According to LAK on r2SCAN geometries, an O atom (bonded to 2 Ga and 1 Zn; 2.75 Å from the defect) at an O vacancy holding two H (charge +2; as one H on metal and a hydroxyl; the missing O was bonded to 1 In, 1 Ga and 2 Zn; nearest metals Ga at 1.9 Å, Zn at 2.1 Å, Zn at 2.5 Å, In at 2.6 Å and Ga at 3.5 Å) in amorphous InGaZnO4 (cooled at 3 K/ps) (remark: such values missed their lab check; a learned potential made the glass; includes a lasting rearrangement of the glass) has a quadrupole coupling C_Q of ¹⁷O of 3.96 MHz.